{"compound": "Lu3Si5/Si(001) Schottky junction, with Sn segregation", "method": "r²SCAN with HSE06 band edges", "remark": "this method failed its lab check", "n-type barrier height [eV]": 0.07, "p-type barrier height [eV]": 1.05}
{"compound": "Fd-3m LiZn(111) on Pbcn AlTaO4(010)", "method": "r²SCAN+rVV10 with HSE06 band edges", "remark": "this method failed a lab check: a barrier's change between two metals on one substrate", "n-type barrier height [eV]": 0.62, "p-type barrier height [eV]": 4.36}
{"compound": "W-for-Ti substitution at the TiN/In0.5Ga0.5As interface, TiN(001) ∥ In0.5Ga0.5As(001)", "system": "1.44×10¹⁴/cm²", "method": "DFT (r2SCAN)", "remark": "the Fermi level reaches a band edge; an idealized interface; this method failed its lab check on Si and Ge", "electron injection barrier at the contact [eV]": -0.37, "φB,p [eV]": 0.66}
{"compound": "Cr3Si/Si(110) Schottky junction, with Zr segregation", "method": "r²SCAN with HSE06 band edges", "remark": "this method failed its lab check", "n-type barrier height [eV]": 0.34, "p-type barrier height [eV]": 0.78}
{"compound": "Rh(001)/antifluorite-type Li2O(111) stack", "method": "r²SCAN+rVV10 with HSE06 band edges", "n-type barrier height [eV]": 4.17}
{"compound": "Cr(100) [Im-3m]/RuSi(100) [P213]", "method": "r²SCAN+rVV10 with HSE06 band edges", "remark": "this method failed a lab check: a barrier's change between two metals on one substrate", "n-type barrier height [eV]": 0.44, "p-type barrier height [eV]": 0.25}
{"compound": "TaB2/F-terminated diamond(110) Schottky junction", "method": "r²SCAN with HSE06 band edges", "remark": "this method failed its lab check", "n-type barrier height [eV]": 0.94, "p-type barrier height [eV]": 4.35}
{"compound": "RhSn2/ZnTe(110) Schottky junction", "method": "r²SCAN with HSE06 band edges", "remark": "this method failed its lab check", "n-type barrier height [eV]": 1.21, "p-type barrier height [eV]": 0.75}
{"compound": "BaSi/AlGaN2(10-10) Schottky junction", "method": "r²SCAN with HSE06 band edges", "remark": "this method failed its lab check", "n-type barrier height [eV]": 1.71, "p-type barrier height [eV]": 2.47}
{"compound": "Pt(111) on AlN(10−10) (wurtzite structure)", "method": "r²SCAN+rVV10 with HSE06 band edges", "n-type barrier height [eV]": 3.58, "experiment": "Pt on AlN: Schottky barrier for electrons = 0.9 eV (film, 293 K, apparent barrier, ideality factor 5.5, Si-doped n-type, 2 nm GaN cap, forward I-V)"}
{"compound": "LaSn3(110) [Pm-3m]/InGaP2(100) [P-4m2] [zincblende (110)]", "method": "r²SCAN+rVV10 with HSE06 band edges", "remark": "this method failed a lab check: a barrier's change between two metals on one substrate", "n-type barrier height [eV]": 1.02, "p-type barrier height [eV]": 0.76}
{"compound": "NbP(001) [I41md]/Ag3PSe4(010) [Pmn21]", "method": "r²SCAN+rVV10 with HSE06 band edges", "remark": "this method failed a lab check: a barrier's change between two metals on one substrate", "n-type barrier height [eV]": 0.57, "p-type barrier height [eV]": 0.76}